Computed values

Task: estimate the HSE06 result for monoclinic Ba(N₃)Cl (space group P2₁/m).
Answer: calculated electronic band gap 5.34 eV

Q: What does HSE06 give for ZnSi4P4Br2 (space group R-3m)?
A: The calculated electronic band gap is 1.25 eV.

Task: estimate the HSE06 result for tetragonal CsLuF₄ (space group P4/mbm).
Answer: calculated electronic band gap 8.00 eV

Q: What does HSE06 give for monoclinic MgBe₃SiC₃ (space group P2₁/m)?
A: The calculated electronic band gap is 2.46 eV.

Task: estimate the r²SCAN result for tetragonal KBCl₄ (space group I-42m).
Answer: calculated electronic band gap 6.28 eV

Q: What does HSE06 give for monoclinic HgCd₃Se₂I₄ (space group Pm)?
A: The calculated electronic band gap is 2.76 eV.

Q: What does DD-r²SCANH give for orthorhombic Sc₄N₂S₃ (space group Pnna)?
A: The calculated electronic band gap is 3.20 eV.

Task: estimate the DD-r²SCANH result for antifluorite Na₂O.
Answer: calculated electronic band gap 5.35 eV

Q: What does r²SCAN give for cubic RbPaS₃ (space group Pm-3m)?
A: The calculated electronic band gap is 1.48 eV.

Task: estimate the HSE06 result for hexagonal CsLuS₂ (space group P6₃/mmc).
Answer: calculated electronic band gap 3.13 eV

Task: estimate the HSE06 result for monoclinic RbCd₃InO₅ (space group P2/m).
Answer: calculated electronic band gap 1.44 eV

Q: What does r²SCAN0 give for cubic NaLi₃Cl₄ (space group Pm-3m)?
A: The calculated electronic band gap is 8.56 eV.